| formula | space group | case | functional | result |
|---|---|---|---|---|
| NaGaAs | C2/m, #12 | under 3 GPa pressure | PET-MAD-S 1.6 (machine-learned potential) | lowest optical phonon frequency at Γ (imaginary shown as negative) 85.69 cm^-1 |
| GaAlB2Sb4 | Amm2, #38 | - | SevenNet-l3i5 (machine-learned potential) | lowest optical phonon frequency at Γ (imaginary shown as negative) 48.50 cm^-1 |
| Ti2NiAu | P4mm | -2.4% biaxial strain in the (100) plane | DFT (r2SCAN) | lowest optical phonon frequency at Γ (imaginary shown as negative) 126.2 cm^-1 |
| Tl2Ga2Se3Te | R3m, #160 | under biaxial strain of +2.4% in the (0001) plane, other dimensions fixed | rVV10 | lowest optical phonon frequency at Γ (imaginary shown as negative) 15.02 cm^-1 |
| CdHOBr | P63mc, #186 | biaxially strained by +4.5% in the (0001) plane | DFT (r2SCAN) | lowest optical phonon frequency at Γ (imaginary shown as negative) 39.26 cm^-1; ε_∞ (isotropic average) 3.882; long-wavelength index of refraction (isotropic average) 1.970; birefringence (n_e − n_o) -0.037 |
| PbMg4Se5 | Imm2, #44 | lattice parameters set to PbCd4Se5 values | DFT (PBEsol) | lowest optical phonon frequency at Γ (imaginary shown as negative) 31.82 cm^-1; ε_∞ (isotropic average) 5.529; long-wavelength index of refraction (isotropic average) 2.351 |
| TlSiS3 | P-31m, #162 | under biaxial strain of +1.5% in the (0001) plane, other dimensions fixed | PET-OMAD-S+D3(BJ) (machine-learned potential) | lowest optical phonon frequency at Γ (imaginary shown as negative) 28.49 cm^-1 |
| NbMo4 | R-3m, #166 | - | hybrid DFT (HSE06) | lowest optical phonon frequency at Γ (imaginary shown as negative) 214.1 cm^-1 |